ωB97M-V/SMD//B3LYP-D4 run on reaction of aqueous OH⁻ with the SiF3–SbH2 cluster (Sb-doped Si model) breaking the Si–Sb bond, plus 3 explicit H2O, etchant conc. 1 M, proceeding associatively (remark: this method missed its lab check; no saddle was found, so a constrained structure stands in for it) finished: electronic energy of the first transition state (Si–O bond formation with hydrogen transfer) with respect to the isolated reactants = -20.9 kJ mol⁻¹
rev-vdW-DF2 on r2SCAN+rVV10 geometries run on phosphorus-doped oxide (PSG) with 1 P per 8 Si (Si32P4O74 cell), reaction Si-O + H2S → Si-SH + H-O of one molecule with one Si-O bond, breaking one 1.62 Å bond, chosen for its low saddle-point energy, between an attacked Si with 4 O ligands and a leaving O linking 2 Si at an angle of 132° (remark: not checked against measurements; the glass is a bond-switching model) finished: pre-reactive complex energy relative to the separated reactants (free molecule and empty glass) = -0.12 eV